RPBE ΔSCF on r2SCAN+rVV10 geometries run on clean Pt(111) surface, C atom (bonded to N and 2 C, and to Pt of the surface) of intact adsorbed aniline, coverage = 0.94/nm2 (remark: its lab check passed, but had no case like this) finished: C 1s core-level binding energy relative to E_F (calibrated against one experimental peak) = 285.47 eV